DFT results

crystal  space group  theory  surface energy [J/m²]
GaFe$_8$ (01$\bar{1}$3)  P$\bar{3}$m1  DFT (r2SCAN)  2.33